PBEsol gives Al2O7Zr2 in C2/m a direction-averaged hole mass mh (harmonic mean) of 1.617 mₑ.